Computed values

Crystal & Symmetry & System & observed & Functional & Remark & Result \\
\hline
Au₄Ge & I4/m & - & - & PET-OMAD-S (machine-learned potential) & - & modulus of rigidity (Hill average) 13.24 GPa; VRH Young's modulus 38.46 GPa; C11 148.7 GPa; C12 132.2 GPa; C13 127.4 GPa; C33 145.3 GPa \\
Mn₁₃Fe₃ & Amm2 & - & - & MEAM (force field) & - & modulus of rigidity (Hill average) 41.01 GPa; VRH Young's modulus 112.2 GPa; ν_H 0.368; polycrystalline longitudinal sound velocity 5.143 km/s; shear sound speed (polycrystalline) 2.353 km/s; elastic Debye temperature θ_D 341.5 K \\
ordered Rb₀.₅K₀.₅PbBi & P3m1 & - & - & GGA-PBEsol & - & modulus of rigidity (Hill average) 9.84 GPa; VRH Young's modulus 25.12 GPa; C11 34.21 GPa; C12 14.96 GPa; C13 12.52 GPa; C33 23.76 GPa \\
ordered Rb₀.₂₅K₀.₇₅I & Cmmm & - & - & SevenNet-0 (machine-learned potential) & - & modulus of rigidity (Hill average) 2.97 GPa; VRH Young's modulus 8.16 GPa; ν_H 0.376; polycrystalline longitudinal sound velocity 2.203 km/s; shear sound speed (polycrystalline) 0.983 km/s; elastic Debye temperature θ_D 90.84 K \\
CsYMnCl₆ & P3̄1c & - & - & PET-OMat-S (machine-learned potential) & - & modulus of rigidity (Hill average) 5.83 GPa; VRH Young's modulus 15.34 GPa; Γ-point frequency of the computational cell's topmost phonon branch 285.9 cm^-1; energy relative to the ordered P312 structure -0.076 meV/atom; ν_H 0.316; polycrystalline longitudinal sound velocity 2.895 km/s \\
LuAsO₃ & R3m & - & - & r²SCAN & - & modulus of rigidity (Hill average) 25.62 GPa; VRH Young's modulus 69.67 GPa; C11 165.6 GPa; C12 104.2 GPa; C13 56.80 GPa \\
PtNi₂Si & I4̄m2 & - & - & MACE-MPA-0 (machine-learned potential) & - & modulus of rigidity (Hill average) 42.68 GPa; VRH Young's modulus 120.6 GPa; C11 248.3 GPa; C12 230.4 GPa; C13 203.2 GPa; C33 299.7 GPa \\
NbCoSi & R3̄m & - & - & r²SCAN & - & modulus of rigidity (Hill average) 86.60 GPa; VRH Young's modulus 224.8 GPa; C11 300.1 GPa; C12 126.4 GPa; C13 128.8 GPa \\
MoPt₂Co & Cmcm & - & - & MACE-MPA-0 (machine-learned potential) & - & modulus of rigidity (Hill average) 121.0 GPa; VRH Young's modulus 315.7 GPa; ν_H 0.305; polycrystalline longitudinal sound velocity 5.190 km/s; shear sound speed (polycrystalline) 2.750 km/s; elastic Debye temperature θ_D 378.4 K \\
VCuIn₂ & P4/mmm & - & - & PET-OMat-S (machine-learned potential) & - & modulus of rigidity (Hill average) 44.97 GPa; VRH Young's modulus 116.6 GPa; C11 147.2 GPa; C12 50.16 GPa; C13 82.00 GPa; C33 138.6 GPa \\
Mg₂CdBr₆ & C2/m & - & - & PET-OMat-S+D3(BJ) (machine-learned potential) & - & modulus of rigidity (Hill average) 10.10 GPa; VRH Young's modulus 25.86 GPa; ν_H 0.280 \\
ordered Sn₀.₂Si₀.₈ & Imm2 & - & - & PET-OMAD-S (machine-learned potential) & - & modulus of rigidity (Hill average) 38.54 GPa; VRH Young's modulus 98.51 GPa; ν_H 0.278; Vickers hardness (empirical model) 5.820 GPa; polycrystalline longitudinal sound velocity 6.060 km/s; shear sound speed (polycrystalline) 3.360 km/s \\
BaHfSe₃ & Amm2 & - & - & PET-MAD-S 1.6 (machine-learned potential) & doubtful: the cell is unstable against strain in DFT & modulus of rigidity (Hill average) 33.42 GPa; VRH Young's modulus 85.57 GPa; ν_H 0.280; polycrystalline longitudinal sound velocity 4.107 km/s; shear sound speed (polycrystalline) 2.271 km/s; elastic Debye temperature θ_D 247.1 K \\
Pd₅Hg & C2/m & - & - & PET-OMat-S (machine-learned potential) & - & modulus of rigidity (Hill average) 37.52 GPa; VRH Young's modulus 103.7 GPa; ν_H 0.382; polycrystalline longitudinal sound velocity 3.958 km/s; shear sound speed (polycrystalline) 1.731 km/s; elastic Debye temperature θ_D 230.0 K \\
Ni₈Ag & I4/mmm & - & - & MACE-MPA-0 (machine-learned potential) & - & modulus of rigidity (Hill average) 77.54 GPa; VRH Young's modulus 203.7 GPa; C11 296.6 GPa; C12 96.76 GPa; C13 154.0 GPa; C33 238.2 GPa \\
CoAg₃Cu₄ & P2/m & - & - & EAM (force field) & - & modulus of rigidity (Hill average) 30.80 GPa; VRH Young's modulus 85.31 GPa; ν_H 0.385; polycrystalline longitudinal sound velocity 4.192 km/s; shear sound speed (polycrystalline) 1.813 km/s; elastic Debye temperature θ_D 252.4 K \\
Pt₂ZnIn₂ & P3̄m1 & at 8 GPa & - & PET-MAD-S 1.6 (machine-learned potential) & - & modulus of rigidity (Hill average) 53.61 GPa; VRH Young's modulus 145.2 GPa; C11 217.9 GPa; C12 143.3 GPa; C13 122.3 GPa; C33 291.5 GPa \\
Zr₂GeC MAX phase & - & - & - & PET-MAD-S 1.6 (machine-learned potential) & - & modulus of rigidity (Hill average) 88.24 GPa; VRH Young's modulus 216.8 GPa; C11 241.7 GPa; C12 66.43 GPa; C13 100.0 GPa; C33 183.0 GPa \\
C4H5AsO4S & P-1 & - & - & r2SCAN+rVV10 & - & modulus of rigidity (Hill average) 4.28 GPa; VRH Young's modulus 11.36 GPa; ν_H 0.328 \\
Fe3B & I-42m & - & Fe3B (amorphous): Young's modulus = 175.5 GPa (293 K) & PET-OMat-S (machine-learned potential) & - & modulus of rigidity (Hill average) 98.42 GPa; VRH Young's modulus 245.8 GPa; C11 247.7 GPa; C12 141.9 GPa; C13 92.71 GPa; C33 319.5 GPa \\
Mg₂Pt₉Ru & P4/mmm & - & - & PET-OMat-S (machine-learned potential) & - & modulus of rigidity (Hill average) 78.67 GPa; VRH Young's modulus 208.2 GPa; C11 271.1 GPa; C12 165.1 GPa; C13 156.0 GPa; C33 273.1 GPa \\
chalcopyrite cadmium germanium phosphide & I4̄2d & - & - & MACE-MPA-0 (machine-learned potential) & - & modulus of rigidity (Hill average) 23.24 GPa; VRH Young's modulus 62.44 GPa; C11 99.51 GPa; C12 62.89 GPa; C13 55.09 GPa; C33 70.00 GPa \\
MgVSe₂ & C2/m & - & - & GGA-PBEsol & - & modulus of rigidity (Hill average) 42.36 GPa; VRH Young's modulus 107.3 GPa; Γ-point frequency of the computational cell's topmost phonon branch 259.2 cm^-1; ν_H 0.267; polycrystalline longitudinal sound velocity 5.084 km/s; shear sound speed (polycrystalline) 2.865 km/s \\
ordered Ba₂AuSb₀.₅P₀.₅ & P2/m & on the lattice of Ba4Au2AsP & - & r²SCAN & - & modulus of rigidity (Hill average) 14.51 GPa; VRH Young's modulus 37.72 GPa; ν_H 0.300; polycrystalline longitudinal sound velocity 2.886 km/s; shear sound speed (polycrystalline) 1.543 km/s \\